DFT results

TiPt [R-3m]; WC; density of states within about 0.2 eV of the Fermi level 1.340 states/eV per atom; mean Fermi velocity 3.295 10⁵ m/s
LaHfPO6 [P312], on the lattice of LaHfSbO6; DFT (r2SCAN); hole mass (harmonic mean over directions) 3.696 m_e; shear modulus (Hill average) 43.63 GPa; Young's modulus (Hill average) 111.9 GPa; elastic constant C11 198.6 GPa; elastic constant C12 93.15 GPa
C3H12AlN [R3m]; r2SCAN+D3(BJ); volume 9.2 Å³/atom
Zr3Se [Cmcm], +1.5% uniaxial strain along [010]; MACE-MPA-0 (machine-learned potential); volume 20.8 Å³/atom
Ca2Fe2N3 [C2/m], -2.4% uniaxial strain along [010]; PET-OMat-S (machine-learned potential); volume 12.6 Å³/atom
MgAg2MoSe4 [I-4]; PET-OMat-S (machine-learned potential) (remark: not the ground state); lowest optical phonon at the zone centre (negative if imaginary) 37.23 cm⁻¹
Ga5As2Sb3 [R3m], +1.5% biaxial strain in the (0001) plane, other dimensions held; r2SCAN+D3(BJ); density of states within about 0.2 eV of the Fermi level 0.028 states/eV per atom
HfZrTi6Mn4 [I4/mmm], at 10 GPa; hybrid DFT (HSE06); calculated band gap 0.00 eV